Computed values

According to r2SCAN, Li2SiF6 in P42/mnm has an atomic volume of 9.5 Å³ per atom.
According to PBEsol, MoS2: monolayer MoS2 with 1 Mo and 2 S removed, structure ba11cd has an energy difference ΔE with respect to the starting configuration of 0.82 eV.